DFT results

Ga3Au4MgLa2 [P-4m2] by r2SCAN -> energy of formation -0.7 eV/atom
ZnCu5La2 [Cmcm] by r2SCAN -> energy of formation -0.2 eV/atom
BiGaCl [P-1] by r2SCAN+rVV10 -> energy of formation -0.6 eV/atom
Zn15Cu4Mn [P4/mmm] by r2SCAN -> energy of formation -0.1 eV/atom